Computed values

Crystal & Space group & Case & Functional & Remark & Result \\
\hline
monoclinic H2YGaO4 & No. 6 & (001) plane strained biaxially by -2% & DFT (PBE) & - & longest distance from H to its first shell of neighbours 1.025 Å; strain normal to the (001) plane 1.739 % \\
monoclinic KLiH2O2 & No. 6 & (100) plane strained biaxially by -1% & DFT (PBE) & - & longest distance from H to its first shell of neighbours 0.973 Å; strain normal to the (100) plane 0.823 % \\
monoclinic MgH4ZnO4 & No. 10 & (100) plane strained biaxially by -1.2% & PBE+D3(BJ) & doubtful & longest distance from H to its first shell of neighbours 0.973 Å \\
monoclinic Li2H2SeO5 & No. 4 & uniaxially strained by -1.6% along [001] & DFT (PBEsol) & - & longest distance from H to its first shell of neighbours 0.996 Å; mean transverse strain 0.476 % \\
orthorhombic MgCdHF3 & No. 63 & - & DFT (PBEsol) & - & longest distance from H to its first shell of neighbours 1.780 Å \\
orthorhombic CuBiH4 & No. 65 & at p = 2 GPa & PBE+D3(BJ) & - & longest distance from H to its first shell of neighbours 2.129 Å; change in volume -3.571 % \\